At the PBE0-D3(BJ)/SMD//B3LYP-D4 level, OH⁻ attack on a Si(OH)F2-OSiH3 cluster representing SiO2 with Si–O bond rupture in aqueous medium (3 additional explicit H₂O, etchant at 1 mol L⁻¹, associative reaction path) (remark: this method missed its lab check) shows a complexation free energy at 25 °C (reactant complex minus separated reactants) of -35.8 kJ/mol, a free energy of activation from the separated reactants to the first transition state at 25 °C (Si–O bond formation with 2 hydrogen transfers) of 19.4 kJ/mol, a relative Gibbs energy of the intermediate adduct (25 °C, separated reactants taken as zero) of -48.9 kJ/mol, a Gibbs free energy of TS2 (Si–O bond cleavage) relative to the separated reactants at 25 °C of 5.4 kJ/mol and a free energy of the product complex with respect to the isolated reactants at 25 °C of -42.2 kJ/mol. According to scalar-relativistic MP2, the Be + Te system (two neutral atoms in free space) (lowest electronic state obtained, classical binary collision, repulsive part of the potential only, energy in the centre-of-mass frame) (remark: not checked against measurements) has a momentum-transfer cross section at 100 eV of 2.55 Å², a momentum-transfer cross section at 300 eV of 1.38 Å², a momentum-transfer cross section at 1000 eV of 0.613 Å² and a momentum-transfer cross section at 3000 eV of 0.252 Å². At the r2SCAN-D4//ωB97X-D3(BJ) level, electron-impact ion-pair formation from gas-phase NbF5(CO) giving NbF4(CO)⁺ and F⁻ (remark: not checked against measurements) shows a thermochemical onset at 0 K of 9.80 eV. At the a collision-limit estimate on PBE0-D3(BJ) level, the gas-phase reaction [SnF4]2 → 2 SnF4 (remark: not checked against measurements) shows a maximum possible log10 k∞ at 200 °C, k∞ in s⁻¹ of 10.5, a maximum possible log10 k∞ at 300 °C, k∞ in s⁻¹ of 11.7 and a maximum possible log10 k∞ at 400 °C, k∞ in s⁻¹ of 12.6.